Simulation summary

With PBEsol with spin–orbit coupling, we obtain for cubic Sr₂Ca₆Ir [Fm-3m] a superconducting critical temperature T_c at μ* = 0.10 of 0.00 K and a superconducting critical temperature T_c at μ* = 0.16 of 0.00 K.

With r²SCAN, we obtain for trigonal PdAuBi₂ [P-3m1] a superconducting critical temperature T_c at μ* = 0.10 of 1.3 K and a superconducting critical temperature T_c at μ* = 0.16 of 0.46 K.